Within PBEsol ΔSCF on r2SCAN+rVV10 geometries, a surface Hf atom (bonded to 4 O, and to C of the adsorbate; 0.8 Å below the adsorbate-free surface's top heavy atom) beside intact adsorbed C2H4 on clean monoclinic HfO2(001) surface (coverage 0.95 per nm²) (remark: its lab check passed, but had no case like this; the surface is metastable, as it has a lower form; its calibration, in a metal, may not carry over; a bond of the surface opens; less sure for a transition metal in a compound) is found to have a Hf 4f7/2 core ionization energy (relative to the vacuum level of the surface with no adsorbate, calibrated using one experimental peak) of 21.51 eV.